We ran PET-OMat-S (machine-learned potential) on Sb(Cu) (site 1 of 2) in Cu3AsS4 (Pmn21) (1/12 substitution) and found that its ΔE_sub is 1.49 eV.
We ran r2SCAN meta-GGA on Al(Ga) in La3Ga (P63/mmc) (1/6 substitution) and found that its ΔE_sub is 0.32 eV.
When Cd(Ga) (site 3 of 4) in Ga4AlP2Sb3 (R3m) (1/16 substitution) is calculated with PBEsol+D3(BJ) (remark: doubtful: it includes the strain energy of another functional's geometry), the ΔE_sub is 0.44 eV.
When Cl substituting for P in Pd5ZnP (P4/mmm) (1 in 4) is calculated with r2SCAN meta-GGA, the ΔE_sub is 2.89 eV.
When Cd(In) (site 3 of 6) in In6AsSb5 (P1) (1/18 substitution) is calculated with BEEF-vdW (remark: doubtful: it includes the strain energy of another functional's geometry), the ΔE_sub is 0.52 eV.
When Cl substituting for N (next to 6 Hf) in Hf3ZrCN2 (R3m) (1 in 8) is calculated with MACE-MPA-0 (machine-learned potential), the ΔE_sub is 3.53 eV.
When Si(P) (next to 3 P) in P2Se (P21/m) (1/16 substitution) is calculated with HSE06+D3(BJ), the ΔE_sub is 0.81 eV.
When Ga substituting for Cu in SrCu2O2 (Fddd) (1 in 12) is calculated with rev-vdW-DF2 (remark: doubtful: it includes the strain energy of another functional's geometry), the ΔE_sub is 0.12 eV.
When C(N) in V3AsN (Cmcm) (1/6 substitution) is calculated with GGA-PBEsol, the ΔE_sub is 1.36 eV.
When La(Ca) in CaRuO4 (I41/amd) (1/6 substitution) is calculated with GGA-PBEsol, the ΔE_sub is -1.56 eV.
When Al(In) (12-fold site) in Ca3In4Ge2 (P31m) (1/12 substitution) is calculated with GGA-PBEsol, the ΔE_sub is 0.14 eV.
We ran r2SCAN+rVV10 on Ni substituting for Cu in BaCu2Al3 (Cmcm) (1 in 8) and found that its ΔE_sub is -0.49 eV.
We ran HSE06 hybrid DFT on Ni(Zn) in hexagonal zinc telluride (P63mc) (1/18 substitution) (remark: doubtful: it includes the strain energy of another functional's geometry) and found that its ΔE_sub is 1.20 eV.
We ran GGA-PBEsol on Au(Pd) in Sc4PdNi3 (R-3m) (1/4 substitution) and found that its ΔE_sub is 0.22 eV.
When P substituting for O (next to 1 Cd and 3 Zn) in CdZn4O5 (I-4) (1 in 15) is calculated with r2SCAN+D4 (remark: doubtful: it includes the strain energy of another functional's geometry), the ΔE_sub is 4.62 eV.
We ran r2SCAN+rVV10 on Re substituting for Mo in ZrWMo2S8 (P-6m2) (1 in 6) and found that its ΔE_sub is 1.68 eV.